{"formula": "SbInO₃", "sg": "No. 62", "xc": "GAM", "harmonic average of the effective mass of holes over crystal directions [m_e]": 3.917}
{"formula": "NbCo₂", "sg": "No. 194", "case": "-1.5% axial strain in the [0001] direction", "xc": "DFT-PBEsol", "a-axis lattice constant [Å]": 4.733, "unit-cell edge length c [Å]": 7.536, "ρ_calc [g/cm³]": 9.575, "average nearest-neighbor distance [Å]": 2.465, "shortest Co–neighbor distance in the first coordination shell [Å]": 2.335, "maximum first-shell Co–neighbour separation r_max [Å]": 2.398}